{"formula": "NNiOSc", "sg": "P4/mmm", "case": "for T = 300 K", "xc": "DFT (r2SCAN)", "median mean free path (MFP) of heat-conducting phonons [nm]": 200, "v_median of heat-carrying phonons [km/s]": 4.5, "median lifetime of heat-carrying phonons [ps]": 39}